First-principles data

PdRhRuNb [Pmmm] was studied in r2SCAN, where its optical dielectric constant (real part, 633 nm) equals -2.4 and its ε_2 at 633 nm equals 50.

NH4FeBr3 [P1] was studied in r2SCAN+U+rVV10, where its conduction-band effective mass equals 6.20 m_e.

GaCuCoV [F-43m] was studied in r2SCAN, where its E_hull equals 125 meV per atom, its cohesive energy equals 4.15 eV atom⁻¹ and its density ρ equals 8.37 g/cc.

Within r2SCAN, IrAgF5 [C2/c] is found to have a heat of formation of -1.54 eV atom⁻¹.

Within r2SCAN, Pb2TiO7Se2ClF [P2_1] is found to have a hole band mass in a direction inclined at 9° to [100] of 2.4 m_e, a hole effective mass along the b axis of 4.4 m_e and a hole effective mass at 9° from the normal to the ab plane of 6.7 m_e.

CaZn(SO4)2 [P-3] was studied in r2SCAN+SOC, where its valence-band spin-splitting energy equals 0.00 meV, its VB spin-splitting coefficient α equals 0.00 eV Å, its conduction band spin-splitting energy equals 0.00 meV and its spin-splitting strength α in the conduction band equals 0.00 eV Å.

Within r2SCAN, Ag2Cu2TeO6 [C2/m] is found to have a magnetic moment per atom of 0.00 μB/atom.

AlRb2F5 [P4/mmm] was studied in r2SCAN, where its VB1–VB2 splitting equals 0.21 eV.